Ca₃LaRh₄Sn₈ (space group Cm), at 2 GPa
functional: DFT-PBEsol
volume: 21.5 A^3/atom